We ran DFT (r2SCAN) on an O atom (bonded to 1 In, 1 Ga and 1 Zn; 3.31 Å from the defect) at interstitial H (charge -1; as H on metal; nearest metals Zn at 1.6 Å, Zn at 1.8 Å, Zn at 3.3 Å, Ga at 3.4 Å and Ga at 3.7 Å) in low-density a-InGaZnO4 model with ρ = 5.24 g·cm⁻³ (remark: such values missed their lab check; a learned potential made the glass; usually not the lowest form at this charge) and found that its ¹⁷O quadrupole coupling constant (C_Q) is 4.75 MHz and its asymmetry ηQ of the quadrupole coupling tensor is 0.53.